Computed values

At the DFT (r2SCAN) level, monoclinic Ba₇Sr₄Ca [C2/m] shows an average volume per atom of 60.7 Å3/atom. At the DFT (r2SCAN) level, CaY5N6 [C2/m] shows a plasma frequency ωp of 2.83 eV, a r.m.s. Fermi speed of 2.83 ×10⁵ m/s, a product of resistivity and mean free path of 19.7 ×10⁻¹⁶ Ω m², a lowest plasma frequency ωp of 2.74 eV, a maximum plasma energy ħω_p of 2.94 eV and a ρ0λ along the best axis of 18.0 ×10⁻¹⁶ Ω m². According to r2SCAN+rVV10, orthorhombic BaAgAs₂ [Cmcm] has a wavelength of the dip in reflectivity of 420 nm and a R at the reflectance dip of 32 %. At the DFT (r2SCAN) level, orthorhombic Pa₃PuN₇ [Cmcm] shows an abs(m_spin) on Pu (SOC) of 1.97 Bohr magnetons.